Li3AgCr2O8 (space group C2/m)
functional: the Bethe-Salpeter equation (on r2SCAN's bands)
BSE-calculated electron–hole binding energy of the lowest-lying spin-singlet exciton: 0.834 eV
energy of the first bright exciton relative to the lowest singlet exciton: 0.000 meV
first bright exciton's total oscillator strength: 0.20 per nm³
oscillator strength of the first bright exciton along its strongest polarization direction: 0.6 per nm³
exciton singlet–triplet splitting: 202.2 meV